1. monoclinic zirconium dioxide in P2_1/c, Sr-for-Zr substitution, charge -1, spin 1/2, about C1 symmetry, nucleus: Zr with 7 O at 2.03 to 2.32 Å, 3.92 Å from the atom with the most spin: PBEsol on HSE06 geometries (remark: this charge is never the stable one; the isotropic part is numerically unsure by about 3 MHz; the isotropic part lacks core polarization) isotropic ⁹¹Zr HFCC -4.64 MHz
2. ordered Hf0.5Zr0.5O2 in Pc, Y-for-Hf substitution neighboring an Y-for-Zr substitution, polar orthorhombic phase, Hf and Zr in alternate (001) planes, charge -1, spin 1/2, about C1 symmetry, nucleus: Zr with 7 O at 1.98 to 2.26 Å, 3.09 Å from the atom with the most spin: DD-PBE0 on HSE06 geometries (remark: this charge is never the stable one; the isotropic part is numerically unsure by about 3 MHz; the isotropic part lacks core polarization) isotropic ⁹¹Zr HFCC 2.51 MHz